Simulation summary

crystal  symmetry  system  method  remark  result
Ge4SSe3  Pm  +1% biaxial strain in the (001) plane, other dimensions held  rev-vdW-DF2  -  energy relative to the unstrained cell 1.211 meV/atom; mean in-plane stress, positive in tension 0.945 GPa
wurtzite MgO  P63mc  +1.6% uniaxial strain along [11-20]  DFT (LDA)  -  energy relative to the unstrained cell 1.073 meV/atom; uniaxial stress, positive in tension 1.666 GPa
BN  Fmm2  (010) plane strained biaxially by +3%  rev-vdW-DF2  -  energy relative to the unstrained cell 49.84 meV/atom; mean in-plane stress, positive in tension 27.71 GPa
beta-tridymite SiO2  P63/mmc  (11-20) plane strained biaxially by -1%  non-SCC DFTB (tight binding)  -  energy relative to the unstrained cell 2.424 meV/atom; mean in-plane stress, positive in tension -2.379 GPa
SnGe4SeTe4  R3m  +2.4% biaxial strain in the (0001) plane, other dimensions held  rVV10  -  energy relative to the unstrained cell 10.23 meV/atom; mean in-plane stress, positive in tension 2.195 GPa
Nb2V2CN3  Imm2  [001] axis strained uniaxially by -1.5%  PET-MAD-S 1.6 (machine-learned potential)  -  energy relative to the unstrained cell 3.858 meV/atom; uniaxial stress, positive in tension -8.135 GPa
titanium bismuth iron oxide (TiBiFe2O6)  R3  [11-20] axis strained uniaxially by -1.5%  PET-OMat-S (machine-learned potential)  -  energy relative to the unstrained cell 1.249 meV/atom; uniaxial stress, positive in tension -2.210 GPa
manganese cobalt boride (MnCoB8)  P2/m  +3% biaxial (001) strain at constant perpendicular cell length  DFT-PBE  doubtful  energy relative to the unstrained cell 20.84 meV/atom
Mg2CdZnO4  P3m1  +3.6% biaxial strain in the (11-20) plane  DFT (LDA)  -  energy relative to the unstrained cell 17.02 meV/atom; mean in-plane stress, positive in tension 6.366 GPa
HgZn2SeTe2  P3m1  (10-10) plane strained biaxially by +1.5%  Stillinger-Weber (force field)  -  energy relative to the unstrained cell 3.262 meV/atom; mean in-plane stress, positive in tension 1.243 GPa
ordered Al0.75Ga0.25Sb0.5As0.5  Cmm2  +3.6% biaxial (001) strain at constant perpendicular cell length  PET-OMAD-S (machine-learned potential)  -  energy relative to the unstrained cell 24.90 meV/atom; mean in-plane stress, positive in tension 3.970 GPa
Al3As2Sb  Imm2  +2% biaxial strain in the (001) plane, other dimensions held  SevenNet-l3i5 (machine-learned potential)  -  energy relative to the unstrained cell 8.231 meV/atom; mean in-plane stress, positive in tension 2.415 GPa